First-principles data

* Ga5RhZr3 [P31m], neutral Ga vacancy (9-fold site), vs. pure elements, 27 atoms/cell: HSE06 (remark: doubtful: it includes the strain energy of another functional's geometry) defect formation enthalpy ΔH_f 1.81 eV
* KIO3 [R3], neutral K vacancy (12-fold site), vs. pure elements, 40 atoms/cell: r2SCAN defect formation enthalpy ΔH_f 5.09 eV
* CuRbCs4Sb2 [R-3m], neutral Sb vacancy, vs. pure elements, 32 atoms/cell: r2SCAN defect formation enthalpy ΔH_f 3.70 eV
* ordered In0.25Al0.75P0.75Sb0.25 [R3m], neutral Al vacancy (next to 1 P and 3 Sb), vs. pure elements, 32 atoms/cell: MS1 (remark: doubtful) defect formation enthalpy ΔH_f 2.50 eV
* ordered Mg0.5Zn0.5Se [Cm], neutral Mg vacancy (site 2 of 4), vs. pure elements, 32 atoms/cell: PBEsol (remark: doubtful) defect formation enthalpy ΔH_f 4.85 eV
* ordered In0.75Al0.25P0.625As0.375 [P1], neutral P vacancy (site 3 of 5), vs. pure elements, 32 atoms/cell: PET-OMat-S (machine-learned potential) defect formation enthalpy ΔH_f 2.06 eV
* Al5GaP3Sb3 [Pmm2], neutral Al vacancy (next to 4 P), vs. pure elements, 24 atoms/cell: MACE-MPA-0 (machine-learned potential) defect formation enthalpy ΔH_f 3.20 eV
* SnGaZnSb3 [Imm2], neutral Sb on the Sn site, vs. pure elements, 30 atoms/cell: PBEsol defect formation enthalpy ΔH_f 0.80 eV